DFT results

1. Na₄H₃F in P4/mmm, no. 123: SevenNet-l3i5 (machine-learned potential) (remark: without LO-TO splitting) top zone-centre optical mode 940 cm^-1